With DFT (PBEsol), we obtain for a thin film exposing the (111) face of RuGe2 (with a thickness of about 14 Å) an electronic DOS in a window of about ±0.2 eV centered on the Fermi energy of 0.648 states/eV per atom.
Calculations on the (001) IrRu surface (space group Pmmn, orthorhombic) (film 19.0 angstroms in thickness) with revPBE yield an electronic DOS in a window of about ±0.2 eV centered on the Fermi energy of 1.217 states/eV per atom.
With DFT (PBEsol), we obtain for the (100) surface of Co2ZrSi2 (space group I4/mmm) (7.4 Å film) an electronic DOS in a window of about ±0.2 eV centered on the Fermi energy of 1.016 states/eV per atom.
With DFT (LDA), we obtain for the (100) surface of CuAl5 (space group Cmmm) (3.9 Å film) an electronic DOS in a window of about ±0.2 eV centered on the Fermi energy of 0.558 states/eV per atom.